{"compound": "ZrIr2Zn", "space_group": "Fm-3m", "system": "Ru substituting for Ir, 1 in 16", "method": "PET-MAD-S 1.6 (machine-learned potential)", "substitutional energy [eV]": 0.34}
{"compound": "NaInTiF6", "space_group": "P312", "system": "neutral O interstitial defect (O_{i}), 27-site supercell", "method": "HSE06 hybrid DFT", "calculated maximum gap around the Fermi energy [eV]": 3.519, "calculated HOMO-LUMO gap [eV]": 3.519}
{"compound": "WC-type ZrTe", "method": "MS2", "D(E) averaged from about 0.4 eV below to about 0.4 eV above EF [states/eV per atom]": 0.257}
{"compound": "HP2-SiS2", "system": "Ru-for-Si substitution (RuSi) (site 1 of 3), 1 in every 12 substituted", "method": "r²SCAN0", "calculated maximum gap around the Fermi energy [eV]": 2.678, "calculated HOMO-LUMO gap [eV]": 2.678}
{"compound": "NpN", "space_group": "Fm-3m", "system": "(001) surface, 14.4 Å film", "method": "PET-OMat-S (machine-learned potential)", "specific surface energy [J m⁻²]": 1.14}
{"compound": "SrMn2F6", "space_group": "P-31m", "system": "(10-11) facet, 10.5 Å thin film", "method": "HSE06 hybrid DFT", "magnetization M [μB/atom]": 1.11}
{"compound": "Al2Ge2O7", "space_group": "P21/c", "method": "MACE-MPA-0 (machine-learned potential)", "VRH shear modulus G [GPa]": 61.92, "E_VRH [GPa]": 157.0, "isotropic Poisson ratio (VRH)": 0.268, "vL (polycrystal) [km s⁻¹]": 6.991, "shear sound speed (polycrystalline) [km s⁻¹]": 3.937, "elastic-constant Debye temperature TD [K]": 573.4}
{"compound": "In8GaBi2", "space_group": "Immm", "system": "(001) facet, 8.1 Å thin film", "method": "r2SCAN meta-GGA", "workfunction [eV]": 4.21}
{"compound": "2H-ScCuO2", "space_group": "P63/mmc", "system": "Lu-for-Sc substitution (LuSc), x_Lu = 25%", "method": "HSE06 hybrid DFT", "calculated maximum gap around the Fermi energy [eV]": 3.730, "calculated HOMO-LUMO gap [eV]": 3.730, "measured": "undoped ScCuO2 (phase not stated): band gap = 3.5 eV"}
{"compound": "MgMnGe", "space_group": "P4/nmm", "system": "(100) surface, 7.7 Å film", "method": "DFT (PBEsol)", "magnetization M [μB/atom]": 0.77}
{"compound": "Lu2TiO5", "space_group": "Cmcm", "method": "vdW-DF", "remark": "doubtful: it includes the strain energy of another functional's geometry", "formation energy [eV/atom]": -3.53}
{"compound": "Zr3Co2Ga4", "space_group": "C2/m", "method": "DFT (PBEsol)", "elastic-constant Debye temperature TD [K]": 399.6}
{"compound": "In2GaAlAs4", "space_group": "I-42m", "method": "DFT (PBEsol)", "calculated maximum gap around the Fermi energy [eV]": 0.254, "calculated HOMO-LUMO gap [eV]": 0.254}
{"compound": "Ni5SnAs2", "space_group": "Immm", "system": "(001) surface, 11.1 Å film", "method": "DFT (PBEsol)", "workfunction [eV]": 4.97}
{"compound": "chalcopyrite AgAlS2", "space_group": "I-42d", "system": "Hf-for-Ag substitution (HfAg), 1 in every 8 substituted", "method": "DFT (PBEsol)", "substitutional energy [eV]": 1.99}
{"compound": "Ga3Al3P4As2", "space_group": "Cm", "system": "neutral P vacancy (VP) (site 2 of 4), relative to the pure elements, supercell of 36 atoms", "method": "DFT (PBEsol)", "ΔEf [eV]": 3.82}
{"compound": "K2RuBr6", "space_group": "C2/m", "method": "PET-OMat-S (machine-learned potential)", "remark": "without LO-TO splitting", "highest Γ-point phonon frequency [cm-1]": 225}
{"compound": "YHfSb", "space_group": "P4/nmm", "method": "r2SCAN meta-GGA", "lattice parameter along the a axis [Å]": 4.286, "c [Å]": 8.175}
{"compound": "In3B2PAs4", "space_group": "Imm2", "system": "(010) facet, 7.6 Å thin film", "method": "DFT (PBEsol)", "remark": "doubtful", "workfunction [eV]": 4.51}
{"compound": "Sn5Ge2Si5", "space_group": "P1", "system": "neutral Ge vacancy (next to 2 Si and 2 Sn), 24-atom cell, from the pure elements", "method": "HSE06 hybrid DFT", "remark": "doubtful: it includes the strain energy of another functional's geometry", "ΔEf [eV]": 2.58}
{"compound": "ordered Ba0.5Sr0.5Cd2", "space_group": "F-43m", "method": "PET-OMAD-S (machine-learned potential)", "formation energy [eV/atom]": -0.31}
{"compound": "Sr2Zn3O5", "system": "thin film exposing the (010) face, thickness: approx. 8 Å, indexing: ordered cell, substitution: Hg for outermost Zn", "method": "vdW-DF3-opt1", "E_vac − E_VBM [eV]": 4.78}
{"compound": "SrRhSn", "space_group": "P4/nmm", "method": "r2SCAN meta-GGA", "lattice parameter along the a axis [Å]": 4.543, "c [Å]": 7.512}
{"compound": "ScIrGa", "space_group": "P-62m", "system": "(10-10) facet, 6.1 Å thin film", "method": "r2SCAN meta-GGA", "workfunction [eV]": 3.63}